Computed values

When the Ta₄NbC₅ (100) surface [C2/m] (9.1 Å film) is calculated with vdW-DF-C09, the density of states within about 0.2 eV of the Fermi level is 0.292 states/eV per atom. When MnIrBr₆ [C2/c] is calculated with HSE06 hybrid DFT, the net moment is 0.50 μB/atom. We ran DFT (PBEsol) on the Ru₂FePb (110) surface [Fm3̄m] (11.0 Å film) and found that its surface energy is 1.66 J/m2. When a (0001) film of Li (about 10 Å thick) is calculated with DFT (PBE), the work function is 3.55 eV.